DFT results

* Gd₅Sb₃ (P6₃/mcm, No. 193): r²SCAN+rVV10 magnetisation 1.98 T, spin polarisation at Fermi level -3 %
* C30H18CuN2O8Re2S10 (P-1): r²SCAN+rVV10 magnetisation 0.013 T
* MnCoRh4Ga2 (P4/mmm): r²SCAN magnetisation 0.86 T, spin polarisation at Fermi level -28 %
* CsEuBi (P4/nmm, No. 129): r²SCAN+rVV10 magnetisation 0.58 T
* Pt₂NiIn (P4/mmm, No. 123): r²SCAN magnetisation 0.16 T, spin polarisation at Fermi level -54 %
* CeAsOSe₂ (P2₁/m, No. 11): r²SCAN magnetisation 0.086 T, spin polarisation at Fermi level 89 %
* Zr5RuCu4 (P4/mmm): r²SCAN magnetisation 0.17 T, spin polarisation at Fermi level -1 %
* Sc₄Co₃Au (P4/mmm, No. 123): r²SCAN magnetisation 0.18 T, spin polarisation at Fermi level 48 %
* Rb₂CePaTe₄ (P2/m, No. 10): r²SCAN+rVV10 magnetisation 0.11 T, spin polarisation at Fermi level 99 %
* NaLiNbCl₆ (P3̄1c, No. 163): r²SCAN+rVV10 magnetisation 0.056 T
* Li₂NpPuS₄ (P2/m, No. 10): r²SCAN magnetisation 0.61 T
* Mn₂Co₂IrPtAl₂ (P4̄m2, No. 115): r²SCAN magnetisation 1.04 T, spin polarisation at Fermi level 49 %
* LiMn₃(PO₄)₃ (C2/c, No. 15): r²SCAN+U magnetisation 0.70 T
* Na2PaPuS4 (P2/m): r²SCAN magnetisation 0.43 T, spin polarisation at Fermi level 100 %
* Na₃LiCoTeO₆ (C2, No. 5): r²SCAN+U magnetisation 0.27 T
* NbCo₄Cu (F4̄3m, No. 216): r²SCAN magnetisation 0.90 T, spin polarisation at Fermi level -56 %
* CeAm₂O₆ (P3̄m1, No. 164): r²SCAN magnetisation 0.99 T, spin polarisation at Fermi level 100 %
* NiTeF₂ (R3̄m, No. 166): r²SCAN+U+rVV10 magnetisation 0.31 T, spin polarisation at Fermi level 1 %
* Ba₆Au₃Ge (P2₁/m, No. 11): r²SCAN magnetisation 0.011 T, spin polarisation at Fermi level -1 %
* BaCa₂MgRh (P4/mmm, No. 123): r²SCAN magnetisation 0.048 T, spin polarisation at Fermi level 8 %
* Zr2MnPd9 (P4/mmm): r²SCAN magnetisation 0.27 T, spin polarisation at Fermi level -11 %
* V₂CoNi₅ (Pbam, No. 55): r²SCAN magnetisation 0.16 T, spin polarisation at Fermi level 94 %
* Ti₄Ni₃Pd₂ (C2/m, No. 12): r²SCAN magnetisation 0.23 T, spin polarisation at Fermi level 52 %
* Gd₂AuGe (Amm2, No. 38): r²SCAN magnetisation 1.76 T, spin polarisation at Fermi level 59 %